Computed values

Substitutional Si on the As site in La$_6$As$_2$P$_3$Se [P-1, #2] (substitution level 1/6) was studied in DFT-LDA (remark: doubtful: the average over energy may be far from the value at the Fermi level itself, and can even change the other way), where its DOS near E$_F$ (about ±0.4 eV) equals 0.215 states/eV per atom.
Within optB86b-vdW, a neutral B interstitial in PtAgBi$_2$O$_6$ [R3, #146] (calculated in a cell of 30 atoms) is found to have a DOS near E$_F$ (about ±0.4 eV) of 0.043 states/eV per atom.
Within DFT (PBEsol), Au5SnAs2 [Immm] is found to have a DOS near E$_F$ (about ±0.4 eV) of 0.388 states/eV per atom.
Substitutional Cd on the Zn site in Pt$_5$PdZn$_2$ [Pbam, #55] (substitution level 1/8) was studied in r2SCAN+D3(BJ), where its DOS near E$_F$ (about ±0.4 eV) equals 0.770 states/eV per atom.
A neutral Al vacancy (site 1 of 3) in Ba2Ag3ZnAl4 [P-4m2] (30-atom cell) was studied in DFT (r2SCAN), where its DOS near E$_F$ (about ±0.4 eV) equals 0.566 states/eV per atom.
Substitutional Ti on the vanadium site in V$_4$W$_5$ [I4/mmm, #139] (x_Ti = 25%) was studied in DFT (r2SCAN), where its DOS near E$_F$ (about ±0.4 eV) equals 0.881 states/eV per atom.
Substitutional Hg on the In site in rock salt InAs (substitution level 1/16) was studied in SOGGA, where its DOS near E$_F$ (about ±0.4 eV) equals 0.530 states/eV per atom.
RuPd$_7$ [Fm-3m, #225] was studied in DFT-LDA, where its DOS near E$_F$ (about ±0.4 eV) equals 1.647 states/eV per atom.
Within AM05, P substituting for N (site 2 of 4) in Ga5N4As [R3m] (1 in 16) is found to have a DOS near E$_F$ (about ±0.4 eV) of 0.092 states/eV per atom.
Within DFT (r2SCAN), Si substituting for Ti (12-fold site) in Ti5Se4 [I4/m] (1 in 15) is found to have a DOS near E$_F$ (about ±0.4 eV) of 0.673 states/eV per atom.
SrAg4Zn [P-6m2] was studied in optB86b-vdW, where its DOS near E$_F$ (about ±0.4 eV) equals 0.385 states/eV per atom.
Substitutional I on the Br site (site 1 of 2) in Sc$_4$BBr$_3$Cl$_2$ [P-1, #2] (substitution level 1/9) was studied in OFR2, where its DOS near E$_F$ (about ±0.4 eV) equals 0.395 states/eV per atom.
A neutral Mg antisite on the Y site (site 1 of 2) in MgY$_8$S$_4$ [C2/m, #12] (calculated in a cell of 26 atoms) was studied in HISS, where its DOS near E$_F$ (about ±0.4 eV) equals 0.523 states/eV per atom.
Experiment gives VPt3 (phase not stated) an ordered moment of 1 μB (for V, 1.7 K, atomically ordered). Within DFT (PBEsol), D022 VPt$_3$ is found to have a DOS near E$_F$ (about ±0.4 eV) of 0.950 states/eV per atom, a spin polarisation near the Fermi level of 16.70 % and a highest spin moment of any atom of 0.504 Bohr magnetons.
A neutral vacancy on the Ga sublattice (site 3 of 3) in Y$_2$Ir$_3$CoGa$_4$ [P-4m2, #115] (calculated in a cell of 30 atoms) was studied in DFT (PBEsol), where its DOS near E$_F$ (about ±0.4 eV) equals 0.600 states/eV per atom.
Within BEEF-vdW, Zr$_4$Ta$_2$C$_5$ [C2/m, #12] is found to have a DOS near E$_F$ (about ±0.4 eV) of 0.297 states/eV per atom.
Ta$_7$NbPb [Imm2, #44] was studied in hybrid DFT (HSE06) (remark: doubtful: the cells may differ in a second way, such as a distortion that only some of them made, so their differences needn't come from the stated change), where its DOS near E$_F$ (about ±0.4 eV) equals 0.608 states/eV per atom and its mixing enthalpy with respect to I4/mmm Nb$_8$Pb and I4/mmm Ta$_8$Pb equals -10.78 meV per atom.
A neutral vacancy on the Se sublattice (site 3 of 7) in TaMo$_3$Se$_7$Te [Cm, #8] (calculated in a cell of 24 atoms) was studied in HSE12s, where its DOS near E$_F$ (about ±0.4 eV) equals 0.167 states/eV per atom.
Substitutional Ir on the Co site in MgCoGe [P4/nmm, #129] (substitution level 1/8) was studied in MS-PBEl, where its DOS near E$_F$ (about ±0.4 eV) equals 0.451 states/eV per atom.
Substitutional Cd on the Zn site in Sc$_3$ZnN$_2$ [P6$_3$/mmc, #194] (substitution level 1/8) was studied in DFT (r2SCAN), where its DOS near E$_F$ (about ±0.4 eV) equals 0.463 states/eV per atom.
Within hybrid DFT (HSE06), Ba6NO3F2 [C2/m] is found to have a DOS near E$_F$ (about ±0.4 eV) of 0.180 states/eV per atom.
A neutral Fe antisite on the Ni site in MnFe$_2$Ni [P-6m2, #187] (calculated in a cell of 36 atoms) was studied in DFT (PBEsol) (remark: doubtful), where its DOS near E$_F$ (about ±0.4 eV) equals 1.241 states/eV per atom, its spin polarisation near the Fermi level equals -8.72 % and its highest spin moment of any atom equals 2.184 Bohr magnetons.
Substitutional Si on the Sb site in Mg$_2$RhNiSb$_2$ [C2/c, #15] (substitution level 1/8) was studied in optB86b-vdW, where its DOS near E$_F$ (about ±0.4 eV) equals 0.561 states/eV per atom.
Substitutional S on the N site (site 6 of 6) in HfTa$_3$N$_6$ [P2$_1$/m, #11] (substitution level 1/24) was studied in r2SCAN+SOC, where its DOS near E$_F$ (about ±0.4 eV) equals 0.226 states/eV per atom.